Computed values

1. hexagonal lanthanum sesquioxide (P$\bar{3}$m1, trigonal), hydrogen at the oxygen position (H$_\text{O}$), on the 1a site with 6 La + 6 O neighbours at a mean 2.94 Å: DD-RSH-CAM distance from the H atom to its nearest neighbour, La (charge +1) 2.83 Å, displacement of the H atom from the lattice site (charge +1) 0.00 Å, distance from the H atom to its nearest neighbour, La (charge 0) 2.81 Å, displacement of the H atom from the lattice site (charge 0) 0.00 Å